Crystal	Space group	Case	Method	Remark	Result
monoclinic hafnium(IV) oxide	P21/c	O vacancy neighboring a Hf vacancy, oxygen site having 3 hafnium neighbours, mean distance 2.08 Å, excess of spin-up over spin-down worth 2 μB at charge +2 and 1 μB at charge +1	HISS	the host also self-traps holes; such barriers missed their lab check, and real ones can be far lower	classical hole capture barrier at charge +1 from the configuration coordinate diagram 0.02 eV; Marcus barrier for valence-band hole capture by the +1 charge state 0.02 eV
amorphous InGaZnO4 (cooled at 270 K/ps)	-	O atom (neighbours Ga at 1.84 Å (which has 4 O), Ga at 1.91 Å (4 O), Zn at 2.00 Å (4 O); 3.77 Å from the defect) at an O vacancy holding one H (charge 0; as H on metal; the missing O was bonded to 1 In, 1 Ga and 1 Zn; nearest metals Ga at 1.3 Å, Zn at 2.2 Å, In at 2.3 Å, In at 3.1 Å and Ga at 3.5 Å)	HSE06 on r2SCAN geometries	not checked against measurements; a learned potential made the glass; it may ionize in a larger cell; this form is never the stable one in HSE06	isotropic component of the ¹⁷O hyperfine tensor -43.4 MHz; ¹⁷O HFC tensor principal value of least magnitude -37.8 MHz; intermediate-magnitude principal value of the ¹⁷O hyperfine tensor -37.8 MHz; ¹⁷O hyperfine coupling Azz (largest-magnitude principal value) -54.6 MHz
gas-phase dissociative ionization e⁻ + PtMe3(NH2) → PtMe3⁺ + NH2 + 2 e⁻	-	-	r2SCAN-D4//ωB97X-D3(BJ)	not checked against measurements	reaction threshold energy from thermochemistry at 0 K 8.97 eV
interstitial H in non-crystalline In-Hf oxide of metal ratio In:Hf = 5:1	-	mean across samples	HSE06	a learned potential made the glass; not checked against measurements; the RPA puts such levels lower in energy; some of its traps are shallow in r2SCAN, and may ionise in a larger cell	Ec − E(+1/-1), lowest-energy site for each charge state -0.62 eV
interstitial H in non-crystalline In-Sn oxide of metal ratio In:Sn = 9:1	-	Fermi energy at EC, chemical potential set by ½H2	DD-PBE0	a learned potential made the glass; not checked against measurements	std. dev. of formation energy over sites, q = +1 0.16 eV; σ(E_form) over sites (q = -1, hydride only at q = -1) 0.28 eV
association complex formed by ReF6 and AlH(CH3)2 in the gas phase before they exchange ligands to yield ReHF5 and Al(CH3)2F	-	calculated as a doublet	r2SCAN-D4//ωB97X-D3(BJ)	not checked against measurements; strong spin-orbit coupling is left out	ΔH(298 K) relative to separated reactants -33.3 kJ mol⁻¹
gaseous ZrCl3(NSi2H6)	-	name: trichloro(disilylamido)zirconium	binary-encounter-Bethe (BEB) theory on G0W0 levels//ωB97X-D3(BJ)	not checked against measurements	total electron-impact ionization cross section at 12 eV 0.224 Å²; total electron-impact ionization cross section at 15 eV 3.43 Å²; total electron-impact ionization cross section at 20 eV 9.73 Å²; total electron-impact ionization cross section at 30 eV 17.9 Å²; total electron-impact ionization cross section at 50 eV 23.8 Å²; total electron-impact ionization cross section at 70 eV 24.7 Å²
corundum (aluminum(III) oxide)	-	Co at the Al position, charge +1, spin 1/2, about C3 symmetry, nucleus: Co with 6 O at 1.86 to 1.90 Å, part of the defect and with the most spin	r2SCAN on HSE06 geometries	transition-metal guests' couplings missed their lab check; the orbital term is left out, and may be large; in a test radical the isotropic part was over 25% off the all-electron value	isotropic hyperfine coupling constant of ⁵⁹Co -99.5 MHz; anisotropic ⁵⁹Co hyperfine parameter b (A∥ = a + 2b) 108 MHz
ordered Hf0.5Zr0.5O2	Pc	La at the Zr position, total magnetic moment 1 μB for q = 0 and 0 μB for q = -1	DD-r2SCAN	the same atoms are lower as another defect; the host also self-traps holes; from an extrapolated curve; such barriers missed their lab check, and real ones can be far lower	classical hole capture barrier at charge -1 from the configuration coordinate diagram 0.00 eV; Marcus barrier for valence-band hole capture by the -1 charge state 0.01 eV
single Nb adatom at a type-A step edge (square microfacet) of Pt(111)	-	-	r2SCAN+rVV10	this method missed its lab check on barriers; the adatom is metastable, as it's lower once it enters or rearranges the surface; the program warned about an electronic state; the slab's magnetism may be an artefact	energy barrier for hops parallel to the step, at its lower edge 0.970 eV; barrier for adatom descent by rolling over the step edge, from the upper-edge site 1.170 eV; step-descent barrier by exchange, from the upper step edge 0.009 eV
the reaction Rh(acac)(cod)* → Rh(CH3C(O)CHC(CH2)O)(cod)* + H* on Rh(211) precovered with 7.3 CO per nm²	-	1.78 nm² cell, acac: acetylacetonate, cod: 1,5-cyclooctadiene	RPBE//rev-vdW-DF2	the barrier may be too high, as the path starts above the reactants' lowest state; the reactant is unbound in this method, so this means little	forward barrier Ea,fwd, referenced to the adsorbed reactant 1.43 eV
alpha-quartz silicon(IV) oxide	P3221	Li interstitial neighboring N at the O position, most favourable atomic arrangement for each defect charge	r2SCAN	not checked against measurements	ΔV_rel (q = +1, EF = EV) 8.1 Å^3; relaxation volume for q = +1, EF at the CBM 23.0 Å^3
nickel disilicide	Fm-3m	vacancy-mediated Hf diffusion, on the Ni sublattice, in a pair with one Ni vacancy	r2SCAN	in the lowest pair an atom of Si has filled the Ni vacancy and left its own site empty	Bader charge on Hf in the most stable configuration 1.46 e; μ(Hf) in the lowest-energy state 0 μB; relaxation volume Ω_rel of the lowest-energy state 9.2 Å^3; minimum Hf-Si distance in the ground state 2.53 Å; minimum Hf-Ni distance in the ground state 2.94 Å
clean Cu(111)	-	O atom (bonded to C and Sn, and to Cu of the surface; one of 2 alike) of intact adsorbed Sn(OMe)4, at a coverage of 1.14/nm²	r2SCAN ΔSCF on r2SCAN+rVV10 geometries	not checked against measurements; partly dissociated, with a bond stretched by over 18%	core-level O 1s binding-energy shift (relative to O bonded to C and Sn in gaseous Sn(OMe)4, after adding the adsorbate-free surface's work function) -2.09 eV; initial-state part of the O 1s shift (relative to O bonded to C and Sn in gaseous Sn(OMe)4, after adding the adsorbate-free surface's work function) 0.47 eV; final-state (screening) part of the O 1s shift (relative to O bonded to C and Sn in gaseous Sn(OMe)4, after adding the adsorbate-free surface's work function) -2.56 eV
gas-phase reaction Mo(MeCp)(CO)(NO) + SiH(OSiH3)3 → MoH(Si(OSiH3)3)(MeCp)(CO)(NO)	-	second reactant: a molecular model of a hydride; surface modeled: silica	ωB97X-D3(BJ)	the bond is only partly broken in the product	ΔS_rxn at 298 K and 1 bar -206.6 J/(mol K); zero-point vibrational energy contribution to the heat of reaction 3.5 kJ mol⁻¹
molybdite (molybdic anhydride)	-	Cu interstitial	HSE06	a lower state may be missing; a less sure level; less sure for a partly filled d or f shell; a charge may not be stable; the host's gap is unsure; this method missed its lab check	E(+2/+3) - E_VBM 0.22 eV; E_CBM - E(+2/+3) 3.30 eV